First-principles data

compound & symmetry & theory & remark & result \\
\hline
rhombohedral Al₅Ga₂Sb₇ & R3m & DFT (PBEsol) & - & mh* (harmonic average over directions) 0.123 m₀ \\
TiMoGe2Si2 & F222 & DFT (r2SCAN) & - & D(E) averaged from about 0.2 eV below to about 0.2 eV above EF 0.335 states/eV per atom; polycrystalline shear modulus in the Voigt-Reuss-Hill approximation 110.1 GPa; polycrystalline Young's modulus (Hill) 266.9 GPa; Poisson's ratio νH in the Hill approximation 0.212; aggregate compressional wave velocity VP 6.776 km/s; transverse elastic wave velocity in the polycrystal 4.096 km/s \\
monoclinic AgCu₃Se₈Si₂Zn₂ & C2 & PET-OMAD-S (machine-learned potential) & without LO-TO splitting & top zone-centre optical mode 404 cm^-1 \\
monoclinic BaO₇Ti₂Zr & C2 & AM05 & doubtful: it includes the strain energy of another functional's geometry & formation enthalpy -3.23 eV/atom \\